Calculated properties

Task: estimate the r²SCAN+rVV10//rev-vdW-DF2 result for the reaction AlH(CH3)2* → AlH(CH3)* + CH3* on the Al/Ir termination of IrAl(110) precovered by F at 9.8 per nm² (lateral cell area: 1.02 nm²) (remark: this method puts whole depositions too far uphill; the surface itself rearranges; the layer rearranges into a higher form than its reference, and a lower one may exist; an adsorbed state may be short-lived; it may split as it lands; the layer has a lower arrangement that the search missed; the search may have missed a lower arrangement of the layer; may include a further rebuilding of the surface).
Answer: surface reaction energy ΔE, each adsorbate in its own cell -0.53 eV

Task: estimate the PBE0-D3(BJ) on r²SCAN+rVV10 geometries result for the reaction Si-O + H2 → Si-H + H-O of one molecule with one Si-O bond in non-crystalline SiO2 of normal mass density from a bond-switching simulation (lowest-lying among such bonds considered) (remark: the same calculation in r2SCAN+rVV10 missed its lab check on reaction energies; the glass is a bond-switching model).
Answer: product-state energy with the free molecule plus empty glass as the zero of energy (negative = more stable) 0.12 eV